[PBE0@PBE] Li4SrP2 (R-3m, rhombohedral): calculated min. direct gap = 3.209 eV
[PBE0@PBE] ordered Cd0.5Zn0.5Te (R3m, rhombohedral): calculated min. direct gap = 2.031 eV